Computed values

DFT (r2SCAN) gives BAl4As4Sb [I-4m2] (+3% shear strain between [100] and [001]) a lowest optical phonon at the zone centre (negative if imaginary) of 61.66 cm⁻¹.
BEEF-vdW gives ZnIn2GeO6 [P-3m1, #164] a lowest optical phonon at the zone centre (negative if imaginary) of -47.67 cm⁻¹.
DFT (PBEsol) predicts that InGa2Al3Sb6 [P3m1, #156] ((11-20) in-plane biaxial strain of +2%) has a lowest optical phonon at the zone centre (negative if imaginary) of 27.11 cm⁻¹.
DFT (LDA) gives YPb2 [Cmcm] a lowest optical phonon at the zone centre (negative if imaginary) of 38.60 cm⁻¹.
DFT (r2SCAN) gives Fr2CuAgO4 [Amm2, #38] (+3% [100] uniaxial strain) a lowest optical phonon at the zone centre (negative if imaginary) of 41.99 cm⁻¹.
DFT (PBEsol) predicts that Cs2Cd2SnTe4 [C2/m, #12] has a lowest optical phonon at the zone centre (negative if imaginary) of 35.33 cm⁻¹, a mean electronic relative permittivity of 8.287 and a long-wavelength refractive index (mean over directions) of 2.879.
DFT (PBEsol) predicts that Pb2Hg4Se3S3 [P1, #1] ((001) in-plane biaxial strain of +2%) has a lowest optical phonon at the zone centre (negative if imaginary) of 16.75 cm⁻¹, a mean electronic relative permittivity of 9.548 and a long-wavelength refractive index (mean over directions) of 3.090.
hybrid DFT (HSE06) gives AlVO4 [F-43m, #216] ((001) in-plane biaxial strain of +1%) a lowest optical phonon at the zone centre (negative if imaginary) of 42.64 cm⁻¹.